Relaxed structures from a DFT study of interstitial Ti inside the layer in free-standing monolayer TiS3

They can include metastable forms and reference structures, such as a clean host or a free molecule. Learned potentials proposed many of the starting structures, and made any amorphous part.

A slab (S144Ti49, charge +1, net moment 3 μB), relaxed in HSE06:
193
Lattice="20.373 0 0 0 20.0266 0 0 0 22" pbc="T T F"
S 0.655 1.743 7.781
S 0.14 18.56 8.136
S 3.554 3.57 8.246
S 16.759 3.528 8.378
S 20.259 3.548 8.368
S 0.017 6.576 8.392
S 3.427 8.545 8.406
S 16.944 8.543 8.426
S 20.37 8.602 8.441
S 20.361 11.528 8.429
S 3.409 13.518 8.448
S 3.398 16.466 8.424
S 3.477 18.487 8.448
S 6.878 1.5 8.489
S 10.234 1.471 8.494
S 13.631 1.467 8.472
S 17.14 1.527 8.486
S 3.623 1.554 8.462
S 6.873 3.524 8.474
S 10.2 3.496 8.509
S 13.505 3.489 8.521
S 3.415 6.523 8.454
S 6.806 6.507 8.453
S 10.197 6.487 8.471
S 13.592 6.493 8.463
S 16.992 6.52 8.455
S 6.825 8.531 8.458
S 10.198 8.511 8.472
S 13.566 8.517 8.469
S 3.397 11.496 8.457
S 6.795 11.501 8.459
S 10.183 11.494 8.475
S 13.568 11.495 8.472
S 16.957 11.488 8.473
S 6.803 13.524 8.471
S 10.189 13.518 8.478
S 13.573 13.518 8.483
S 16.963 13.511 8.459
S 20.37 13.552 8.471
S 16.884 16.444 8.507
S 6.804 16.496 8.464
S 10.177 16.493 8.498
S 13.534 16.489 8.501
S 20.273 16.547 8.508
S 6.82 18.521 8.491
S 10.193 18.517 8.5
S 13.567 18.514 8.52
S 16.948 18.466 8.504
Ti 20.265 0.455 9.674
Ti 1.837 2.745 9.722
Ti 5.117 7.534 9.929
Ti 15.273 7.52 9.944
Ti 1.714 7.569 9.891
Ti 18.675 7.58 9.901
Ti 1.7 12.515 9.928
Ti 5.101 12.507 9.943
Ti 18.665 12.507 9.938
Ti 1.739 17.454 9.901
Ti 8.53 2.493 9.986
Ti 11.88 2.466 10.001
Ti 15.231 2.474 9.977
Ti 5.186 2.561 9.962
Ti 18.466 2.821 10.012
Ti 8.503 7.507 9.956
Ti 11.886 7.499 9.961
Ti 8.49 12.505 9.959
Ti 11.875 12.501 9.967
Ti 15.263 12.498 9.961
Ti 18.557 17.421 10.023
Ti 5.122 17.481 9.953
Ti 8.493 17.503 9.979
Ti 11.861 17.499 9.997
Ti 15.22 17.473 10.001
S 5.129 5.025 10.819
S 15.276 5.006 10.847
S 1.71 5.078 10.751
S 18.693 5.141 10.798
S 1.705 10.032 10.827
S 5.104 10.014 10.836
S 15.269 10.006 10.85
S 18.671 10.029 10.836
S 1.703 14.989 10.828
S 5.101 15 10.847
S 1.803 19.808 10.758
S 5.112 20.018 10.847
S 8.511 5.003 10.863
S 11.893 4.996 10.871
S 8.495 10.004 10.852
S 11.882 9.999 10.857
S 8.487 15.005 10.866
S 11.871 14.998 10.88
S 15.248 14.98 10.883
S 18.64 14.973 10.864
S 18.499 19.715 10.9
S 8.5 20.015 10.874
S 11.875 20.007 10.892
S 15.257 19.993 10.905
S 0.019 2.219 11.366
S 3.364 2.542 11.608
S 6.816 2.503 11.738
S 3.403 7.53 11.67
S 6.797 7.51 11.705
S 10.192 7.501 11.721
S 13.587 7.502 11.714
S 16.982 7.534 11.688
S 0.015 7.569 11.667
S -0.001 12.509 11.693
S 3.396 12.508 11.696
S 6.789 12.503 11.712
S 10.18 12.5 11.725
S 13.57 12.492 11.726
S 16.97 12.493 11.713
S 0.005 17.43 11.68
S 3.402 17.469 11.698
S 6.787 17.506 11.728
S 10.2 2.496 11.761
S 13.589 2.49 11.755
S 16.934 2.491 11.761
S 16.904 17.418 11.791
S 10.173 17.505 11.752
S 13.556 17.49 11.765
Ti 3.413 5.031 12.539
Ti 0.024 5.17 12.515
Ti 6.806 5.01 12.608
Ti 10.195 5.007 12.633
Ti 13.584 5.013 12.623
Ti 16.97 5.048 12.586
Ti 0.005 10.032 12.592
Ti 3.403 10.018 12.59
Ti 6.795 10.007 12.605
Ti 10.186 10.002 12.617
Ti 13.577 10.001 12.617
Ti 16.972 10.012 12.603
Ti 3.397 14.991 12.601
Ti 6.787 15 12.618
Ti 10.172 14.996 12.635
Ti 13.558 14.979 12.648
Ti 16.948 14.958 12.648
Ti 20.37 14.978 12.597
Ti 20.368 19.839 12.603
Ti 3.399 19.979 12.606
Ti 6.79 20.017 12.613
Ti 10.175 20.014 12.648
Ti 16.935 19.94 12.721
Ti 13.561 20.003 12.653
S 1.657 4.002 13.932
S 18.757 4.004 13.93
S 1.683 0.978 14.014
S 5.06 3.994 14.047
S 5.056 1.004 14.079
S 8.465 0.998 14.126
S 11.872 0.996 14.139
S 18.694 0.954 14.068
S 8.485 3.999 14.113
S 11.906 3.998 14.118
S 15.331 4.016 14.094
S 1.728 6.025 14.056
S 5.088 6.018 14.064
S 8.49 6.024 14.104
S 11.896 6.022 14.112
S 15.292 6.039 14.088
S 18.688 6.022 14.091
S 1.698 9 14.062
S 5.087 8.994 14.079
S 8.483 8.992 14.097
S 11.883 8.987 14.103
S 15.286 8.989 14.094
S 18.686 8.992 14.062
S 1.706 11.023 14.085
S 5.095 11.017 14.086
S 8.488 11.015 14.098
S 11.884 11.011 14.104
S 15.281 11.011 14.097
S 18.677 11.015 14.094
S 15.254 13.949 14.129
S 1.7 13.987 14.09
S 5.086 13.987 14.096
S 8.47 13.985 14.112
S 11.858 13.976 14.128
S 18.68 13.974 14.117
S 1.684 16.01 14.065
S 5.076 16.011 14.094
S 8.472 16.009 14.115
S 11.867 16 14.129
S 15.265 15.972 14.144
S 18.677 15.996 14.076
S 5.101 19.007 14.088
S 8.471 19.001 14.116
S 11.858 18.999 14.138
S 15.268 0.974 14.169
S 1.75 18.987 14.156
S 15.219 18.976 14.169
S 18.643 18.962 14.219

A slab (S144Ti49, charge +1, net moment 1 μB), relaxed in HSE06:
193
Lattice="20.373 0 0 0 20.0266 0 0 0 22" pbc="T T F"
S 0.639 1.748 7.78
S 0.112 18.564 8.127
S 3.553 3.564 8.245
S 16.763 3.533 8.391
S 20.252 3.55 8.38
S 0.017 6.573 8.393
S 3.425 8.542 8.406
S 16.944 8.542 8.43
S 20.368 8.598 8.443
S 20.364 11.527 8.427
S 3.409 13.514 8.446
S 3.407 16.459 8.433
S 3.471 18.48 8.449
S 3.618 1.549 8.463
S 6.875 1.498 8.49
S 10.232 1.471 8.493
S 13.626 1.468 8.474
S 17.125 1.53 8.478
S 6.871 3.522 8.475
S 10.199 3.496 8.508
S 13.506 3.49 8.52
S 3.415 6.519 8.455
S 6.806 6.505 8.454
S 10.197 6.486 8.472
S 13.591 6.492 8.465
S 16.991 6.519 8.454
S 6.824 8.529 8.459
S 10.197 8.511 8.474
S 13.566 8.516 8.47
S 3.4 11.492 8.46
S 6.797 11.499 8.46
S 10.184 11.492 8.476
S 13.569 11.494 8.472
S 16.959 11.489 8.471
S 6.803 13.523 8.473
S 10.189 13.516 8.478
S 13.573 13.517 8.482
S 16.963 13.511 8.459
S 20.37 13.551 8.471
S 16.893 16.449 8.5
S 6.808 16.495 8.466
S 10.18 16.492 8.498
S 13.539 16.489 8.499
S 20.29 16.55 8.512
S 6.818 18.52 8.493
S 10.191 18.516 8.5
S 13.565 18.514 8.518
S 16.94 18.472 8.503
Ti 20.294 0.437 9.68
Ti 1.83 2.743 9.722
Ti 5.116 7.531 9.93
Ti 15.273 7.519 9.945
Ti 1.713 7.565 9.892
Ti 18.674 7.574 9.903
Ti 1.701 12.513 9.928
Ti 5.102 12.505 9.945
Ti 18.666 12.507 9.937
Ti 1.748 17.45 9.911
Ti 8.529 2.493 9.986
Ti 11.879 2.468 10
Ti 15.228 2.475 9.978
Ti 5.182 2.558 9.963
Ti 18.47 2.79 10.014
Ti 8.503 7.505 9.957
Ti 11.886 7.499 9.962
Ti 8.491 12.503 9.96
Ti 11.876 12.5 9.967
Ti 15.264 12.498 9.96
Ti 18.559 17.429 10.014
Ti 5.125 17.479 9.956
Ti 8.495 17.501 9.98
Ti 11.863 17.499 9.996
Ti 15.221 17.474 9.999
S 5.127 5.023 10.82
S 15.274 5.006 10.849
S 1.708 5.076 10.753
S 18.689 5.125 10.798
S 1.705 10.03 10.827
S 5.105 10.012 10.837
S 18.671 10.028 10.835
S 1.706 14.989 10.829
S 5.104 14.998 10.85
S 1.816 19.802 10.766
S 8.51 5.002 10.864
S 11.892 4.996 10.872
S 8.496 10.002 10.853
S 11.882 9.999 10.858
S 15.27 10.005 10.85
S 8.489 15.003 10.867
S 11.873 14.998 10.88
S 15.25 14.982 10.881
S 18.642 14.977 10.859
S 18.497 19.736 10.888
S 5.109 20.014 10.852
S 8.5 20.013 10.874
S 11.874 20.006 10.891
S 15.256 19.996 10.904
S 0.025 2.214 11.371
S 3.366 2.538 11.611
S 6.817 2.501 11.737
S 3.402 7.528 11.67
S 6.797 7.508 11.705
S 10.192 7.501 11.722
S 13.586 7.503 11.715
S 16.982 7.532 11.689
S 0.013 7.565 11.667
S -0.001 12.509 11.692
S 3.397 12.506 11.697
S 6.79 12.502 11.713
S 10.181 12.499 11.725
S 13.572 12.493 11.726
S 16.971 12.494 11.711
S 0.004 17.437 11.677
S 3.407 17.464 11.706
S 6.79 17.504 11.73
S 10.2 2.495 11.76
S 13.587 2.491 11.755
S 16.931 2.492 11.764
S 16.912 17.423 11.785
S 10.176 17.504 11.752
S 13.559 17.491 11.764
Ti 3.411 5.028 12.54
Ti 0.02 5.166 12.514
Ti 6.804 5.009 12.608
Ti 10.193 5.006 12.633
Ti 13.583 5.013 12.625
Ti 16.968 5.046 12.588
Ti 0.005 10.03 12.591
Ti 3.403 10.016 12.59
Ti 6.796 10.005 12.606
Ti 10.186 10.001 12.618
Ti 13.577 10.001 12.617
Ti 16.973 10.012 12.602
Ti 3.399 14.988 12.604
Ti 6.789 14.997 12.621
Ti 10.175 14.995 12.636
Ti 13.561 14.98 12.646
Ti 16.951 14.962 12.644
Ti 20.37 14.981 12.593
Ti 20.364 19.858 12.613
Ti 3.41 19.982 12.622
Ti 6.797 20.015 12.615
Ti 10.179 20.013 12.647
Ti 13.563 20.005 12.651
Ti 16.939 19.95 12.719
S 1.653 3.999 13.93
S 18.754 4.001 13.932
S 1.695 0.979 14.034
S 5.058 3.992 14.049
S 5.071 1.005 14.085
S 8.471 0.997 14.126
S 11.873 0.996 14.138
S 18.685 0.961 14.09
S 8.483 3.998 14.113
S 11.903 3.998 14.12
S 15.328 4.016 14.098
S 1.726 6.021 14.057
S 5.087 6.016 14.064
S 8.488 6.022 14.104
S 11.893 6.022 14.114
S 15.29 6.04 14.089
S 18.687 6.02 14.092
S 1.697 8.998 14.062
S 5.087 8.992 14.08
S 8.484 8.99 14.098
S 11.884 8.987 14.103
S 15.287 8.99 14.094
S 18.686 8.992 14.062
S 1.706 11.021 14.085
S 5.094 11.015 14.086
S 8.488 11.014 14.098
S 11.885 11.011 14.104
S 15.282 11.013 14.096
S 18.678 11.015 14.093
S 1.698 13.987 14.089
S 5.088 13.984 14.099
S 8.474 13.983 14.113
S 11.862 13.976 14.127
S 15.258 13.953 14.127
S 18.681 13.977 14.111
S 1.684 16.011 14.064
S 5.08 16.008 14.097
S 8.475 16.008 14.117
S 11.87 16 14.128
S 15.268 15.976 14.14
S 18.679 15.999 14.074
S 5.108 19.007 14.097
S 8.475 19 14.117
S 11.861 18.999 14.138
S 15.264 0.977 14.167
S 1.755 18.987 14.157
S 15.223 18.979 14.165
S 18.634 18.969 14.22

A slab (S144Ti49, net moment 2 μB), relaxed in HSE06:
193
Lattice="20.373 0 0 0 20.0266 0 0 0 22" pbc="T T F"
S 0.008 1.456 7.998
S 20.362 18.552 7.996
S 16.853 1.525 8.176
S 16.85 3.547 8.157
S 3.524 16.461 8.158
S 3.52 18.483 8.177
S 3.467 1.526 8.256
S 6.813 1.482 8.327
S 10.18 1.486 8.327
S 13.541 1.494 8.323
S 0.06 3.477 8.349
S 6.845 3.508 8.323
S 10.182 3.511 8.334
S 13.52 3.515 8.31
S 3.513 3.551 8.286
S 3.396 6.501 8.291
S 6.794 6.489 8.313
S 10.186 6.49 8.316
S 13.579 6.493 8.312
S 16.971 6.494 8.31
S 20.365 6.49 8.29
S -0.002 8.518 8.292
S 3.404 8.526 8.304
S 6.8 8.514 8.309
S 10.187 8.515 8.317
S 13.573 8.518 8.311
S 16.969 8.519 8.294
S 0.001 11.491 8.293
S 3.404 11.49 8.295
S 6.8 11.491 8.311
S 10.186 11.494 8.317
S 13.573 11.494 8.31
S 16.969 11.483 8.305
S 0.008 13.519 8.292
S 3.402 13.514 8.312
S 6.794 13.516 8.313
S 10.186 13.519 8.317
S 13.579 13.519 8.313
S 16.977 13.507 8.291
S 6.853 16.493 8.311
S 10.191 16.497 8.334
S 13.528 16.5 8.323
S 16.861 16.457 8.286
S 6.832 18.515 8.324
S 10.193 18.522 8.327
S 13.559 18.526 8.327
S 16.905 18.482 8.256
S 20.315 16.532 8.35
Ti 1.822 2.496 9.74
Ti 18.491 2.527 9.706
Ti 1.884 17.481 9.709
Ti 18.551 17.512 9.739
Ti 5.159 2.508 9.81
Ti 8.516 2.495 9.823
Ti 11.887 2.502 9.821
Ti 15.279 2.527 9.778
Ti 1.698 7.507 9.769
Ti 5.101 7.506 9.792
Ti 8.493 7.503 9.804
Ti 11.882 7.504 9.803
Ti 15.272 7.509 9.793
Ti 18.666 7.509 9.775
Ti 1.707 12.499 9.777
Ti 5.101 12.499 9.794
Ti 8.49 12.505 9.804
Ti 11.88 12.505 9.805
Ti 15.272 12.502 9.792
Ti 18.675 12.501 9.77
Ti 5.094 17.481 9.779
Ti 8.486 17.506 9.822
Ti 11.857 17.513 9.823
Ti 15.214 17.5 9.81
Ti 0.001 20.016 9.882
S 2.112 0 10.602
S 18.262 20.008 10.6
S 5.161 0.001 10.724
S 1.691 4.994 10.662
S 5.112 5.01 10.691
S 8.495 5.01 10.708
S 11.881 5.013 10.705
S 15.273 5.017 10.683
S 18.665 5.015 10.661
S 1.697 10.002 10.68
S 5.098 10 10.688
S 8.491 10.003 10.698
S 11.882 10.005 10.698
S 15.275 10.008 10.688
S 18.675 10.007 10.68
S 1.709 14.993 10.663
S 5.1 14.991 10.684
S 8.492 14.995 10.706
S 11.878 14.998 10.709
S 15.261 14.999 10.691
S 18.682 15.015 10.663
S 8.507 20.019 10.71
S 11.866 20.016 10.71
S 15.212 20.007 10.723
S 0.001 2.165 11.315
S -0.002 17.842 11.317
S 0 7.524 11.535
S 3.39 7.502 11.536
S 16.978 7.517 11.544
S 0 12.486 11.537
S 3.395 12.491 11.545
S 16.983 12.506 11.537
S 3.426 2.53 11.557
S 6.803 2.511 11.584
S 10.174 2.506 11.585
S 13.55 2.51 11.567
S 16.887 2.507 11.572
S 6.79 7.506 11.556
S 10.186 7.507 11.563
S 13.582 7.51 11.556
S 6.791 12.498 11.557
S 10.187 12.501 11.564
S 13.583 12.502 11.557
S 3.488 17.501 11.574
S 6.824 17.499 11.568
S 10.199 17.502 11.585
S 13.57 17.497 11.584
S 16.947 17.479 11.556
Ti 3.402 5.013 12.428
Ti 16.959 5.015 12.432
Ti 20.36 5.12 12.381
Ti 0 10.004 12.44
Ti 3.398 10.001 12.437
Ti 16.975 10.007 12.437
Ti 0.013 14.891 12.382
Ti 3.415 14.993 12.434
Ti 16.971 14.996 12.429
Ti 6.798 5.006 12.463
Ti 10.188 5.005 12.467
Ti 13.577 5.002 12.453
Ti 6.792 10.002 12.452
Ti 10.186 10.004 12.457
Ti 13.58 10.005 12.451
Ti 6.796 15.005 12.455
Ti 10.185 15.003 12.467
Ti 13.575 15.002 12.463
Ti 0 20.017 12.541
Ti 6.832 20.015 12.469
Ti 10.187 20.018 12.47
Ti 13.542 20.02 12.468
Ti 3.497 20.012 12.559
Ti 16.877 20.023 12.557
S 1.632 3.978 13.813
S 18.727 3.981 13.811
S 1.647 16.028 13.814
S 18.74 16.031 13.815
S 5.06 4 13.939
S 15.307 4.003 13.937
S 1.708 5.999 13.94
S 5.094 6.024 13.93
S 8.489 6.023 13.949
S 11.882 6.02 13.947
S 15.266 6.028 13.93
S 18.655 6.002 13.949
S 1.696 8.99 13.924
S 5.088 8.988 13.931
S 8.487 8.992 13.943
S 11.888 8.991 13.94
S 15.287 8.996 13.932
S 18.677 8.993 13.922
S 1.696 11.015 13.922
S 5.086 11.012 13.932
S 8.485 11.017 13.94
S 11.885 11.016 13.942
S 15.285 11.02 13.93
S 18.677 11.018 13.924
S 1.717 14.006 13.949
S 5.107 13.98 13.932
S 8.492 13.988 13.948
S 11.885 13.985 13.95
S 15.279 13.984 13.93
S 18.666 14.01 13.94
S 5.068 16.005 13.939
S 15.312 16.009 13.939
S 1.766 0.999 13.998
S 5.174 1.008 14.004
S 8.513 1.002 13.966
S 11.866 1.006 13.961
S 15.204 1.005 14
S 18.613 1.012 13.981
S 8.483 3.997 13.959
S 11.895 3.995 13.951
S 8.479 16.014 13.951
S 11.89 16.011 13.959
S 1.76 18.996 13.982
S 5.17 19.004 14.002
S 8.508 19.002 13.962
S 11.861 19.007 13.966
S 15.201 19.001 14.002
S 18.607 19.01 13.998

A slab (S144Ti49, net moment 2 μB), relaxed in HSE06:
193
Lattice="20.373 0 0 0 20.0266 0 0 0 22" pbc="T T F"
S 6.802 1.509 7.832
S 6.855 3.536 7.831
S 20.318 3.525 7.842
S 3.429 3.55 7.778
S 3.376 1.531 7.935
S 10.197 1.487 7.864
S 13.604 1.485 7.878
S 17.013 1.481 7.924
S 10.213 3.512 7.865
S 13.598 3.51 7.888
S 16.966 3.505 7.914
S 0.013 6.5 7.939
S 3.394 6.514 7.925
S 6.806 6.537 7.86
S 10.204 6.51 7.875
S 13.598 6.501 7.889
S 16.993 6.5 7.908
S 3.392 8.538 7.883
S 10.213 8.535 7.875
S 13.599 8.526 7.892
S 16.983 8.525 7.907
S 20.369 8.525 7.909
S 6.818 8.562 7.871
S 3.393 11.497 7.908
S 6.791 11.501 7.903
S 10.187 11.502 7.898
S 13.584 11.498 7.905
S 16.977 11.496 7.917
S 20.365 11.49 7.917
S 0.001 13.515 7.941
S 3.385 13.521 7.94
S 6.786 13.525 7.909
S 10.189 13.526 7.9
S 13.588 13.522 7.906
S 16.984 13.52 7.924
S 3.383 16.491 7.908
S 6.778 16.475 7.91
S 10.177 16.491 7.886
S 13.584 16.49 7.897
S 16.985 16.496 7.939
S 20.344 16.49 7.945
S 6.741 18.499 7.908
S 10.166 18.516 7.883
S 13.588 18.515 7.89
S 0.014 1.508 7.99
S 17.014 18.521 7.955
S 0.044 18.512 8.07
S 3.316 18.51 8.07
Ti 5.139 2.573 9.282
Ti 8.509 2.507 9.351
Ti 11.894 2.496 9.358
Ti 15.279 2.494 9.392
Ti 18.67 2.534 9.398
Ti 1.703 2.677 9.398
Ti 1.701 7.534 9.404
Ti 8.512 7.531 9.357
Ti 11.898 7.514 9.371
Ti 15.283 7.511 9.387
Ti 18.673 7.521 9.403
Ti 5.122 7.553 9.356
Ti 1.693 12.482 9.412
Ti 5.099 12.5 9.4
Ti 8.494 12.512 9.387
Ti 11.885 12.511 9.387
Ti 15.276 12.507 9.4
Ti 18.668 12.496 9.415
Ti 5.1 17.465 9.418
Ti 8.485 17.5 9.379
Ti 11.876 17.506 9.371
Ti 15.267 17.504 9.397
Ti 1.675 17.344 9.49
Ti 18.661 17.484 9.468
S 8.515 5.023 10.238
S 5.167 5.094 10.212
S 5.133 20.022 10.245
S 8.481 20.022 10.248
S 11.871 20.016 10.244
S 11.897 5.008 10.253
S 15.282 5.007 10.277
S 18.665 5.044 10.303
S 1.694 5.086 10.318
S 1.699 10.004 10.308
S 5.101 10.019 10.288
S 8.501 10.019 10.275
S 11.891 10.012 10.278
S 15.281 10.009 10.291
S 18.675 10.004 10.306
S 1.683 14.942 10.337
S 5.089 14.975 10.314
S 8.484 15.007 10.287
S 11.879 15.009 10.281
S 15.274 15.001 10.299
S 18.669 14.981 10.334
S 15.257 20.01 10.267
S 18.708 19.973 10.398
S 1.679 0.264 10.639
S 6.812 2.519 11.097
S 10.193 2.505 11.112
S 13.568 2.497 11.131
S 3.571 2.797 11.098
S 3.43 7.539 11.137
S 6.821 7.533 11.119
S 10.199 7.515 11.123
S 13.583 7.509 11.138
S 10.19 12.512 11.145
S 10.18 17.515 11.131
S 13.561 17.508 11.139
S 16.956 2.496 11.157
S 20.267 2.708 11.238
S 16.97 7.514 11.156
S 20.369 7.524 11.172
S 3.401 12.481 11.166
S 6.802 12.505 11.152
S 13.576 12.508 11.151
S 16.967 12.498 11.167
S 20.367 12.479 11.176
S 3.384 17.371 11.206
S 6.8 17.504 11.155
S 16.943 17.486 11.185
S 20.364 17.433 11.253
Ti 6.841 0.009 12.025
Ti 10.189 0.019 12.002
Ti 6.848 5.037 12.001
Ti 10.206 5.011 12.006
Ti 13.576 5.008 12.024
Ti 16.949 5.029 12.049
Ti 3.511 5.088 11.98
Ti 6.808 10.013 12.038
Ti 10.195 10.011 12.034
Ti 13.58 10.008 12.041
Ti 10.185 15.014 12.039
Ti 13.568 15.007 12.045
Ti 3.605 19.687 11.994
Ti 16.884 19.949 12.044
Ti 13.539 20.018 12.018
Ti 20.333 5.058 12.096
Ti -0.002 9.997 12.071
Ti 3.407 10.003 12.061
Ti 16.97 10.005 12.057
Ti 3.398 14.932 12.099
Ti 20.358 14.944 12.111
Ti 6.799 14.993 12.056
Ti 16.955 14.98 12.073
Ti 1.805 2.032 12.322
Ti 20.237 19.762 12.28
S 18.456 0.933 13.536
S 4.934 0.956 13.521
S 8.442 1.018 13.533
S 11.84 1.014 13.512
S 15.198 0.985 13.517
S 5.126 4.041 13.497
S 8.504 3.996 13.484
S 11.878 3.993 13.505
S 15.252 3.99 13.514
S 1.791 5.967 13.494
S 8.532 6.021 13.506
S 11.891 6.018 13.508
S 15.265 6.015 13.542
S 5.18 6.064 13.5
S 1.703 8.958 13.529
S 5.109 8.999 13.541
S 8.499 8.993 13.518
S 11.882 8.994 13.525
S 15.268 8.987 13.531
S 5.112 11.023 13.529
S 8.502 11.018 13.53
S 11.887 11.019 13.528
S 15.276 11.012 13.544
S 18.674 11.017 13.544
S 8.506 13.995 13.534
S 11.874 14.001 13.531
S 15.247 13.981 13.545
S 5.081 15.992 13.547
S 8.48 16.02 13.539
S 11.874 16.027 13.531
S 15.265 16.006 13.55
S 18.656 15.991 13.549
S 8.562 19.022 13.484
S 11.866 19.015 13.497
S 15.193 18.986 13.533
S 18.6 4.024 13.554
S 18.671 6.046 13.577
S 18.663 8.993 13.555
S 1.709 10.984 13.572
S 1.703 13.909 13.563
S 5.128 13.968 13.577
S 18.646 13.968 13.599
S 1.683 15.936 13.611
S 1.81 18.954 13.64
S 5.308 18.98 13.627
S 18.517 18.943 13.762
S 1.569 3.949 13.864
S 1.057 0.742 14.222

A slab (S144Ti49, net moment 4 μB), relaxed in HSE06:
193
Lattice="20.373 0 0 0 20.0266 0 0 0 22" pbc="T T F"
S 6.8 1.509 7.831
S 6.848 3.535 7.831
S 20.327 3.524 7.85
S 3.426 3.552 7.781
S 3.425 16.491 7.815
S 20.298 16.486 7.846
S 3.372 1.534 7.937
S 10.199 1.488 7.859
S 13.611 1.486 7.872
S 17.025 1.476 7.929
S 10.213 3.513 7.86
S 13.606 3.51 7.885
S 16.982 3.5 7.918
S 0.014 6.502 7.94
S 3.395 6.518 7.926
S 6.807 6.54 7.857
S 10.205 6.512 7.871
S 13.6 6.502 7.886
S 16.995 6.498 7.911
S 3.391 8.542 7.885
S 10.214 8.538 7.872
S 13.603 8.527 7.89
S 16.987 8.523 7.906
S 20.37 8.527 7.914
S 6.818 8.565 7.87
S 3.393 11.499 7.903
S 6.789 11.502 7.901
S 10.185 11.504 7.893
S 13.583 11.499 7.9
S 16.975 11.493 7.915
S 20.363 11.49 7.912
S 0.005 13.514 7.949
S 3.376 13.522 7.949
S 6.778 13.526 7.902
S 10.186 13.529 7.892
S 13.59 13.523 7.898
S 16.99 13.518 7.917
S 6.789 16.475 7.907
S 10.177 16.494 7.882
S 13.577 16.491 7.891
S 16.967 16.492 7.929
S 6.728 18.495 7.899
S 10.159 18.517 7.871
S 13.586 18.515 7.877
S 17.015 18.513 7.94
S 0.025 1.506 7.996
S 0.027 18.504 7.988
S 3.322 18.505 7.994
Ti 8.505 2.506 9.345
Ti 5.129 2.57 9.283
Ti 11.898 2.496 9.35
Ti 15.29 2.49 9.388
Ti 18.687 2.525 9.407
Ti 1.706 2.676 9.406
Ti 1.701 7.537 9.408
Ti 8.513 7.535 9.353
Ti 11.9 7.517 9.366
Ti 15.286 7.511 9.385
Ti 18.675 7.521 9.406
Ti 5.123 7.557 9.354
Ti 1.691 12.478 9.416
Ti 5.093 12.502 9.397
Ti 8.489 12.517 9.38
Ti 11.885 12.515 9.38
Ti 15.279 12.509 9.393
Ti 18.672 12.495 9.412
Ti 1.667 17.305 9.427
Ti 5.039 17.459 9.392
Ti 8.465 17.504 9.37
Ti 11.875 17.51 9.359
Ti 15.285 17.505 9.385
Ti 18.717 17.476 9.436
S 5.121 0.013 10.232
S 8.479 0.005 10.239
S 8.515 5.025 10.234
S 11.899 5.009 10.247
S 5.169 5.102 10.21
S 11.873 20.023 10.234
S 15.286 5.008 10.274
S 18.672 5.047 10.309
S 1.693 5.094 10.324
S 1.699 9.999 10.311
S 5.101 10.017 10.288
S 8.501 10.02 10.272
S 11.891 10.012 10.273
S 15.282 10.007 10.288
S 18.674 10 10.306
S 1.681 14.91 10.329
S 5.076 14.966 10.303
S 8.48 15.007 10.279
S 11.877 15.009 10.272
S 15.276 14.998 10.289
S 18.679 14.97 10.322
S 15.262 20.016 10.258
S 18.727 19.981 10.385
S 1.682 0.287 10.647
S 6.813 2.524 11.093
S 10.196 2.509 11.103
S 13.573 2.499 11.123
S 3.57 2.819 11.102
S 3.433 7.544 11.138
S 6.824 7.535 11.117
S 10.2 7.515 11.118
S 13.583 7.508 11.134
S 6.801 12.505 11.146
S 10.188 12.513 11.137
S 13.575 12.508 11.143
S 6.796 17.509 11.132
S 10.18 17.519 11.116
S 13.555 17.511 11.124
S 16.964 2.497 11.156
S 20.282 2.723 11.249
S 16.969 7.513 11.157
S 20.369 7.525 11.177
S 3.402 12.469 11.169
S 16.966 12.495 11.161
S 20.362 12.466 11.179
S 3.393 17.36 11.196
S 20.333 17.431 11.247
S 16.94 17.488 11.159
Ti 6.828 0.008 12.008
Ti 10.187 0.019 11.988
Ti 6.85 5.039 11.997
Ti 10.21 5.011 11.998
Ti 13.58 5.007 12.017
Ti 16.953 5.03 12.048
Ti 3.513 5.101 11.978
Ti 6.807 10.017 12.035
Ti 10.195 10.016 12.028
Ti 13.581 10.011 12.036
Ti 6.789 14.999 12.042
Ti 10.181 15.02 12.028
Ti 13.57 15.012 12.033
Ti 3.596 19.645 11.972
Ti 16.897 19.944 12.026
Ti 13.545 20.016 12.005
Ti 20.338 5.065 12.107
Ti 3.406 10.005 12.063
Ti 16.97 10.007 12.055
Ti 20.37 9.997 12.074
Ti 3.391 14.927 12.091
Ti 20.359 14.94 12.102
Ti 16.961 14.984 12.057
Ti 1.819 2.025 12.336
Ti 20.242 19.738 12.272
S 18.457 0.927 13.528
S 4.908 0.954 13.494
S 8.429 1.014 13.52
S 11.834 1.014 13.499
S 15.197 0.98 13.504
S 5.12 4.048 13.497
S 8.504 3.996 13.478
S 11.878 3.993 13.498
S 15.249 3.989 13.508
S 1.805 5.971 13.503
S 8.541 6.022 13.498
S 11.896 6.018 13.499
S 15.267 6.014 13.537
S 5.194 6.072 13.495
S 1.701 8.96 13.535
S 5.111 9.003 13.543
S 8.5 8.997 13.514
S 11.881 8.998 13.519
S 15.264 8.99 13.528
S 5.115 11.027 13.527
S 8.504 11.022 13.525
S 11.888 11.023 13.522
S 15.275 11.015 13.539
S 18.673 11.017 13.545
S 8.504 14.001 13.52
S 11.872 14.005 13.517
S 15.244 13.986 13.531
S 5.073 15.995 13.531
S 8.472 16.026 13.525
S 11.872 16.03 13.521
S 15.268 16.011 13.534
S 18.657 15.99 13.535
S 8.565 19.02 13.463
S 11.872 19.015 13.481
S 15.202 18.982 13.513
S 18.591 4.025 13.554
S 18.673 6.047 13.585
S 18.658 8.993 13.555
S 1.71 10.987 13.571
S 1.7 13.909 13.569
S 5.132 13.971 13.572
S 18.637 13.967 13.591
S 1.68 15.937 13.59
S 1.815 18.943 13.629
S 5.319 18.986 13.622
S 18.516 18.938 13.755
S 1.545 3.957 13.871
S 1.053 0.726 14.219
